PBEsol predicts that the neutral Zr self-interstitial in VZr3C2 (space group P6_3/mmc) (supercell size: 36 atoms, reference: pure elements) (remark: not the ground state) has a formation energy E_f of -1.27 eV.

r2SCAN gives a slab cut parallel to the (11-20) plane of Al3GaP3As (thickness: approx. 10 Å, indexing: ordered cell) an E_vac − E_CBM of 3.88 eV.

r2SCAN predicts that neutral H in an interstitial position in Ag8P (space group I4/mmm) (27-atom supercell) has a DOS near EF (about ±0.4 eV) of 0.277 states/eV per atom.

PBEsol predicts that a slab cut parallel to the (110) plane of Ni2ZrMg (approximately 9 Å thick, with Al on the outermost Mg sites) has a work function Φ of 3.90 eV.

HSE06 predicts that ZnBa2Si2SO6 (space group P1) (intermediate pair configuration) has a computed maximum gap around the Fermi energy of 4.777 eV, a computed E_LUMO − E_HOMO of 4.777 eV and a defect pairing energy (negative when pairing is favourable) of -0.036 eV.

r2SCAN gives a neutral O vacancy defect (next to 1 Ir) in Ir2CaBa3O9 (space group P-3m1) (30-atom supercell) a maximum host-atom displacement of 0.267 angstrom.

PBEsol predicts that the (001) surface of SrCa4Au2 (space group P21/m) (8.1 Å film) has a DOS near EF (about ±0.2 eV) of 0.690 states/eV per atom.

r2SCAN predicts that Pb at a substitutional site in hexagonal-diamond germanium (site fraction 1/48) has an a-axis lattice constant of 4.015 angstrom, a c of 6.623 angstrom, a mean dopant–neighbour distance over the 4 closest atoms of 2.650 angstrom and a per-atom volume change ΔV/V0 of 1.466 %.

HSE06 gives a neutral Ga vacancy defect in Ga4Pd3Ba (space group P4/mmm) (supercell size: 32 atoms, reference: pure elements) (remark: doubtful: it includes the strain energy of another functional's geometry) a formation energy E_f of 1.43 eV.

PET-OMat-S (machine-learned potential) gives Sc2SiS (space group R-3m) a C44 of 70.47 GPa, a Poisson's ratio (Hill) of 0.283, a longitudinal sound velocity vl (polycrystalline) of 6.388 km/s, an aggregate shear-wave velocity VS of 3.513 km/s and a Debye temperature from elastic constants of 436.0 K.

r2SCAN predicts that a (11-20)-oriented CuMgP surface (space group P6_3mc) (7.9 Å thick) has a computed band gap Eg of 1.35 eV.

WC predicts that Ni substituting for Ag in CdAgLaP2 (space group P3m1) (site fraction 1/9) has a computed maximum gap around the Fermi energy of 0.328 eV and a computed E_LUMO − E_HOMO of 0.000 eV.